{"formula": "Mn3CuP2O9", "sg": "P-1, triclinic", "xc": "r²SCAN", "largest spin moment on one atom [μB]": 4.530}
{"formula": "cubic caesium germanium iodide", "sg": "Pm-3m, cubic", "xc": "TASK", "hole mass (harmonic mean over directions) [m_e]": 0.054}